a Mg3RhCu2In3(10-10) slab (space group P-62m, #189) (thickness t = 6.6 Å) was studied in SOGGA, where its work function equals 4.13 eV.